DFT results

According to vdW-DF3-opt2, Ag6HgGa (space group P4/mmm, tetragonal) has a density of states within about 0.2 eV of the Fermi level of 0.321 states/eV per atom.